MgIrZn (Imma) / LDA / density of states within about 0.2 eV of the Fermi level: 0.545 states/eV per atom